Simulation summary

HSE06 predicts that the Ti interstitial (Ti$_{\mathrm{i}}$) in β-N$_4$Si$_3$ (P6$_3$/m) (charge 0, spin 1, about Ci symmetry, nucleus: N with 3 Si at 1.73 to 1.74 Å, 3.29 Å from the atom with the most spin, mean of 2 alike) (remark: this charge is never the stable one) has a principal ¹⁴N hyperfine value (smallest in size) of 2.39 MHz, a principal ¹⁴N hyperfine value (middle in size) of 2.42 MHz, a principal ¹⁴N hyperfine value (largest in size) of 3.71 MHz and a core-polarization part of the isotropic ¹⁴N hyperfine coupling of -0.22 MHz. HSE06 gives the Ni interstitial (Ni$_{\mathrm{i}}$) in GaN (charge +2, spin 1, about C3v symmetry, nucleus: N with 4 Ga at 2.01 to 2.06 Å and 1 Ni at 2.08 Å, 2.08 Å from the atom with the most spin, mean of 3 alike) a principal ¹⁴N hyperfine value (smallest in size) of 6.95 MHz, a principal ¹⁴N hyperfine value (middle in size) of 7.17 MHz, a principal ¹⁴N hyperfine value (largest in size) of 12.8 MHz and a core-polarization part of the isotropic ¹⁴N hyperfine coupling of -1.33 MHz.